r²SCAN+rVV10 run on C5H12ClNO2 in #4 finished: me* at 2° from a = 2.5 m_0, electron effective mass along b = 18 m_0, electron effective mass at 2° from the normal to the ab plane = 30 m_0
r²SCAN+rVV10 run on Rb3Cs2H5 in #12 finished: conduction-band effective mass along the [10−1] axis = 0.51 m_0, electron effective mass along an axis tilted 22 degrees from [101] = 0.56 m_0, electron effective mass along b = 0.59 m_0
r²SCAN run on MnCr2TiSe6 in R3 finished: ab-plane effective electron mass = 2.2 m_0, me* along c = 1.7 m_0
r²SCAN+rVV10 run on C2H4Li2N2O6S in #14 finished: me* at 9° from a = 4.2 m_0, electron effective mass along b = 4.7 m_0, electron effective mass at 9° from the normal to the ab plane = 6.4 m_0
r²SCAN+rVV10 run on C28H28Br2N2O12 in #2 finished: me*[100] = 8.1 m_0
r²SCAN+rVV10 run on Al(SH)Se in Cm finished: electron effective mass along b = 0.18 m_0, me* at 7° from a = 1.0 m_0, electron effective mass at 7° from the normal to the ab plane = 2.6 m_0
r²SCAN+rVV10 run on C21H15BrO in #9 finished: me* along c = 5.6 m_0, electron effective mass along b = 5.7 m_0, me* (⊥ bc) = 10 m_0
r²SCAN run on B4PoO8 in #15 finished: me* along c = 1.2 m_0, electron effective mass along b = 6.0 m_0, me* (⊥ bc) = 19 m_0
r²SCAN+U run on Ti2Cr2O7 in #12 finished: electron effective mass along an axis tilted 2 degrees from [101] = 1.3 m_0, electron effective mass along an axis tilted 8 degrees from [10−1] = 2.2 m_0, electron effective mass along b = 7.2 m_0
r²SCAN run on Y2O2S in #71 finished: me*[100] = 0.38 m_0, electron effective mass along b = 0.80 m_0, me* along c = 1.5 m_0
r²SCAN run on IrGaYO6 in #163 finished: ab-plane effective electron mass = 1.6 m_0, me* along c = 5.1 m_0
r²SCAN+rVV10 run on KUSe3S in P21/m finished: electron effective mass along an axis tilted 10 degrees from [10−1] = 26 m_0, electron effective mass along b = 27 m_0, electron effective mass along an axis tilted 21 degrees from [101] = 41 m_0
r²SCAN+rVV10 run on NaCl·H2O in #51 finished: me* along c = 0.42 m_0, me*[100] = 0.48 m_0, electron effective mass along b = 0.49 m_0
r²SCAN+rVV10 run on C17H14O6 in #2 finished: electron effective mass along b = 6.3 m_0, me* (⊥ bc) = 26 m_0
r²SCAN run on Zn2TaN3 in Cmc21 finished: me* along c = 0.46 m_0, me*[100] = 1.2 m_0, electron effective mass along b = 1.3 m_0
r²SCAN+rVV10 run on V2NiSe4 in #164 finished: ab-plane effective electron mass = 1.4 m_0